DFT results

Al2B4NAs5 [Cm] by r2SCAN => average distance from the N site to its 2 nearest neighbors 1.581 Å